First-principles data

A Ga atom (with a share of the trapped electrons; neighbours O at 1.89, 1.94 and 2.01 Å; nearest metal Zn at 2.47 Å; 1.8 Å from the defect) at an O vacancy holding one H (charge -1; as H on metal; the missing O was bonded to 1 In, 1 Ga and 1 Zn; nearest metals Zn at 1.5 Å, Ga at 1.8 Å, In at 2.0 Å, Ga at 2.7 Å and Zn at 3.5 Å) in amorphous 2:1:1 indium-gallium-zinc oxide was studied in r2SCAN (remark: such values missed their lab check; a learned potential made the glass; the structure isn't a minimum in HSE06; it may ionize in a larger cell; metals trap two of the electrons, and in HSE06 such forms are almost never as stable as charge +1), where its NQCC C_Q for Ga-71 equals -25.1 MHz and its quadrupolar asymmetry equals 0.31.
A Ga atom (bonded to 4 O; 3.22 Å from the defect) at an O vacancy holding one H (charge -1; as H on metal; the missing O was bonded to 1 Ga and 3 Zn; nearest metals Zn at 1.7 Å, Zn at 1.9 Å, Ga at 2.2 Å, Zn at 2.6 Å and Ga at 3.2 Å) in amorphous Ga-Zn oxide (Ga:Zn = 1:1) was studied in HSE06 on r²SCAN geometries (remark: such values missed their lab check; a learned potential made the glass; metals trap two of the electrons), where its NQCC C_Q for Ga-71 equals 16.0 MHz.
A Ga atom (bonded to 4 O; 3.84 Å from the defect) at an O vacancy holding one H (charge -1; as H on metal; the missing O was bonded to 4 Zn; nearest metals Zn at 1.8 Å, Zn at 1.9 Å, Zn at 2.1 Å, Zn at 2.1 Å and Ga at 3.5 Å) in amorphous 5:1:6 indium-gallium-zinc oxide was studied in LAK on r²SCAN geometries (remark: such values missed their lab check; a learned potential made the glass; it may ionize in a larger cell; metals trap two of the electrons, and in HSE06 such forms are almost never as stable as charge +1), where its NQCC C_Q for Ga-71 equals 7.6 MHz.
Within HSE06 on r²SCAN geometries, a Ga atom (bonded to 4 O; 2.85 Å from the defect) at interstitial H (charge -1; as H on metal; nearest metals In at 1.9 Å, Ga at 1.9 Å, Zn at 2.6 Å, Ga at 2.8 Å and Zn at 3.1 Å) in amorphous 1:4:1 indium-gallium-zinc oxide (remark: such values missed their lab check; a learned potential made the glass; usually not the lowest form at this charge; includes a lasting rearrangement of the glass) is found to have a NQCC C_Q for Ga-71 of -20.4 MHz.
A Ga atom (bonded to 4 O at 1.82 to 1.93 Å) in amorphous gallium zinc oxide with an atomic Ga:Zn ratio of 2:1 (defect-free, melt-quenched sample 4) was studied in r²SCAN with semicore states (remark: such values missed their lab check; a learned potential made the glass), where its NQCC C_Q for Ga-71 equals -25.3 MHz.
Within HSE06 on r²SCAN geometries, a Ga atom (bonded to 5 O; to 4 O without the defect; 3.99 Å from the defect) at an O vacancy (charge +2; the missing O was bonded to 1 In and 2 Ga; nearest metals Ga at 1.9 Å, Ga at 2.3 Å, In at 2.5 Å, In at 3.0 Å and Ga at 3.2 Å) in amorphous 2:3:1 indium-gallium-zinc oxide (remark: such values missed their lab check; a learned potential made the glass) is found to have a NQCC C_Q for Ga-71 of -22.1 MHz.
Within HSE06 on r²SCAN geometries, a Ga atom (bonded to 4 O; 2.84 Å from the defect) at an O vacancy holding one H (charge -1; as H on metal; the missing O was bonded to 3 Ga; nearest metals Ga at 1.7 Å, Ga at 1.8 Å, Ga at 2.2 Å, In at 3.2 Å and Ga at 3.4 Å) in amorphous indium gallium oxide with an atomic In:Ga ratio of 1:5 (remark: such values missed their lab check; a learned potential made the glass; metals trap two of the electrons, and in HSE06 such forms are almost never as stable as charge +1) is found to have a NQCC C_Q for Ga-71 of -19.2 MHz.
A Ga atom (bonded to 4 O; to 5 O without the defect; 3.95 Å from the defect) at an O vacancy with one H 2.1 Å away (charge -1; as H on metal; the missing O was bonded to 2 In and 1 Ga; the metals nearest to the vacant site are Ga at 1.6 Å, In at 2.0 Å, In at 2.2 Å, In at 3.7 Å and Ga at 3.7 Å) in amorphous indium gallium oxide with an atomic In:Ga ratio of 1:1 was studied in HSE06 on r²SCAN geometries (remark: such values missed their lab check; a learned potential made the glass; it may ionize in a larger cell; metals trap two of the electrons, and in HSE06 such forms are almost never as stable as charge +1), where its NQCC C_Q for Ga-71 equals 21.5 MHz.
A Ga atom (bonded to 5 O; 3.69 Å from the defect) at interstitial H (charge -1; as H on metal; nearest metals Ga at 1.6 Å, In at 2.1 Å, In at 2.9 Å, Zn at 3.4 Å and Ga at 3.7 Å) in amorphous 2:1:3 indium-gallium-zinc oxide was studied in LAK on r²SCAN geometries (remark: such values missed their lab check; a learned potential made the glass; usually not the lowest form at this charge; includes a lasting rearrangement of the glass), where its NQCC C_Q for Ga-71 equals 12.8 MHz.
Within r2SCAN, a Ga atom (bonded to 4 O; 3.89 Å from the defect) at interstitial H (charge +1; as a hydroxyl; nearest metals Ga at 2.3 Å, In at 2.6 Å, In at 2.6 Å, Ga at 2.7 Å and Ga at 2.7 Å) in amorphous indium gallium oxide with an atomic In:Ga ratio of 1:2 (remark: such values missed their lab check; a learned potential made the glass) is found to have a NQCC C_Q for Ga-71 of 17.6 MHz and a quadrupolar asymmetry of 0.86.
A Ga atom (bonded to 4 O at 1.82 to 1.89 Å) (the higher in coupling of 2 such) in amorphous 3:2:1 indium-gallium-zinc oxide (defect-free, melt-quenched sample 5) was studied in r²SCAN with semicore states (remark: such values missed their lab check; a learned potential made the glass; the sign means little, as η is near 1), where its NQCC C_Q for Ga-71 equals -11.8 MHz.
Within r²SCAN with semicore states, a Ga atom (bonded to 4 O at 1.81 to 1.91 Å) in amorphous gallium zinc oxide with an atomic Ga:Zn ratio of 5:1 (defect-free, melt-quenched sample 7) (remark: such values missed their lab check; a learned potential made the glass) is found to have a NQCC C_Q for Ga-71 of -25.0 MHz.